| Formula | Symmetry | System | Theory | Result |
|---|---|---|---|---|
| Y5NiPb3 | P63/mcm | - | PBEsol | density of electronic states g(E) within roughly 0.4 eV on either side of the Fermi level 0.754 states/eV per atom |
| MnNi6Zn | P4/mmm, tetragonal | - | r²SCAN+rVV10 | density of electronic states g(E) within roughly 0.4 eV on either side of the Fermi level 0.695 states/eV per atom; DOS spin polarization near EF -41.42 %; highest spin magnetic moment among all atomic sites 3.535 μB |
| Zr2AuZn | I4/mmm, tetragonal | substitutional magnesium on the zinc site (Mg_{Zn}), 1/8 substitution | r²SCAN+rVV10 | density of electronic states g(E) within roughly 0.4 eV on either side of the Fermi level 0.915 states/eV per atom |
| ordered Hf0.5Zr0.5Cu3 | Pmm2, orthorhombic | substitutional gold on the copper site (Au_{Cu}) (site 3 of 4), 1/24 substitution | optB88-vdW | density of electronic states g(E) within roughly 0.4 eV on either side of the Fermi level 0.477 states/eV per atom |
| Ba2CuO3 | C2/m, monoclinic | - | TM | density of electronic states g(E) within roughly 0.4 eV on either side of the Fermi level 0.138 states/eV per atom |
| La2Au4AgGe3 | P-4m2, tetragonal | neutral germanium on the gold site (Ge_{Au}) (site 2 of 3), cell size N_atoms = 30 | HSE06 | density of electronic states g(E) within roughly 0.4 eV on either side of the Fermi level 0.324 states/eV per atom |
| Fe9Co2Pt | P4/mmm | - | PBEsol+SOC | density of electronic states g(E) within roughly 0.4 eV on either side of the Fermi level 0.735 states/eV per atom; highest spin magnetic moment among all atomic sites 2.712 μB; largest orbital moment magnitude on any atom 0.101 μB |
| CaPd4Al6 | P-6m2, hexagonal | - | BLYP | density of electronic states g(E) within roughly 0.4 eV on either side of the Fermi level 0.349 states/eV per atom |
| La2CoAl8 | Cmmm, orthorhombic | substitutional mercury on the aluminum site (Hg_{Al}) (site 3 of 3), 1/24 substitution | LDA | density of electronic states g(E) within roughly 0.4 eV on either side of the Fermi level 0.382 states/eV per atom |
| RhAgTe4 | P2/m, monoclinic | substitutional copper on the silver site (Cu_{Ag}), 1/4 substitution | optPBE-vdW | density of electronic states g(E) within roughly 0.4 eV on either side of the Fermi level 0.377 states/eV per atom |
| Sr4SbP2 | I-42d, tetragonal | substitutional germanium on the antimony site (Ge_{Sb}), 1/4 substitution | optB88-vdW | density of electronic states g(E) within roughly 0.4 eV on either side of the Fermi level 0.723 states/eV per atom |
| Ge3Bi2Te6 | Cm | Se substituting for Te (site 4 of 6), 1 in 18 | LDA | density of electronic states g(E) within roughly 0.4 eV on either side of the Fermi level 0.220 states/eV per atom |